Al on Ti's site in a stack of monoclinic HfO2(010) between TiN(001) electrodes, in the electrode's outer plane at interface 1, at a site bonded to 5 N + 1 O, 9.4×10¹³ per cm² / HSE06 hybrid DFT (remark: one site in one model; only its sign was checked against measurements) / change in electron barrier height, ΔΦB,n (positive = higher EWF): -0.01 eV
O vacancy (V_O) in an MIM stack of amorphous HfO2 with W(110) electrodes, 1.2 angstrom from the electrode's outer atomic plane at interface no. 1, bonding partners 1 Hf and 3 W, 8.8×10¹³ per square centimetre / r2SCAN meta-GGA (remark: one site in one model; only its sign was checked against measurements) / change in electron barrier height, ΔΦB,n (positive = higher EWF): 0.08 eV
Al_N in the TiN(001)/m-ZrO2(010)/TiN(001) stack with 5.5 excess O per nm², 2.0 Å from the electrode's outer plane at interface 1, at a site bonded to 5 Ti, 9.2×10¹³ per cm² / GGA-PBEsol (remark: one site in one model; the defect moves or rebonds away from this site; includes another atom's leaving its site; only its sign was checked against measurements) / change in electron barrier height, ΔΦB,n (positive = higher EWF): -0.33 eV
O on N's site in a stack of amorphous HfO2 between TaN(001) electrodes with 4.8 more O per nm², 0.9 Å from the electrode's outer plane at interface 1, at a site bonded to 1 Hf + 5 Ta, 8.0×10¹³ per cm² / r2SCAN meta-GGA (remark: one site in one model; only its sign was checked against measurements) / change in electron barrier height, ΔΦB,n (positive = higher EWF): -0.02 eV
H on O's site in a stack of monoclinic HfO2(001) between Ti3AlC(001) electrodes, 1.6 angstrom from the electrode's outer atomic plane at interface no. 1, bonding partners 2 Hf and 1 Ti, 7.5×10¹³ per square centimetre / GGA-PBEsol (remark: one site in one model; the oxide holds a little charge at the Fermi level; only its sign was checked against measurements) / change in electron barrier height, ΔΦB,n (positive = higher EWF): 0.09 eV
substitutional Ti_Al in the a-Al2O3-based stack between TiN(001) electrodes, O excess 5.2 nm⁻², 2.2 angstrom from the electrode's outer atomic plane at interface no. 1, bonding partners 1 N and 5 O, 8.6×10¹³ per square centimetre / HSE06 hybrid DFT (remark: one site in one model; only its sign was checked against measurements) / change in electron barrier height, ΔΦB,n (positive = higher EWF): -0.22 eV
F interstitial in an electrode/dielectric/electrode stack of (010)-oriented monoclinic HfO2 between Pt(111), 1.9 Å from the outermost atomic plane of the electrode at interface 1, 9.4×10¹³ cm⁻² / GGA-PBEsol (remark: one site in one model; only its sign was checked against measurements) / change in electron barrier height, ΔΦB,n (positive = higher EWF): 0.07 eV
Nb replacing Si in the Mo(110) / a-SiO2 / Mo(110) stack with 1.8 O atoms per nm² in excess, 2.6 Å from the electrode's outer plane at interface 1, at a site bonded to 4 O, 8.9×10¹³ per cm² / r2SCAN meta-GGA (remark: one site in one model; includes a wider rearrangement of the stack; only its sign was checked against measurements) / change in electron barrier height, ΔΦB,n (positive = higher EWF): 0.17 eV
Cl_N defect in an MIM stack of orthorhombic Hf0.5Zr0.5O2 between TiN(111) electrodes with an excess of 5.6 O/nm², in the electrode, 0.9 Å from interface 1, coordinated by 6 Ti, 6.3×10¹³ cm⁻² / r2SCAN meta-GGA (remark: one site in one model; the oxide holds a little charge at the Fermi level; only its sign was checked against measurements) / change in electron barrier height, ΔΦB,n (positive = higher EWF): 0.08 eV
interstitial O in an Mo(110)-electroded amorphous Al2O3 stack with an areal O excess of 6.2 nm⁻², 1.4 Å from the outermost atomic plane of the electrode at interface 1, 8.9×10¹³ cm⁻² / LAK (remark: one site in one model; the defect moves or rebonds away from this site; only its sign was checked against measurements) / change in electron barrier height, ΔΦB,n (positive = higher EWF): 0.32 eV
oxygen interstitial in an amorphous HfO2 capacitor stack with Ru(0001) electrodes, 1.5 Å from the outermost atomic plane of the electrode at interface 2, 10.5×10¹³ cm⁻² / HSE06 hybrid DFT (remark: one site in one model; run without spin; only its sign was checked against measurements) / change in electron barrier height, ΔΦB,n (positive = higher EWF): 0.06 eV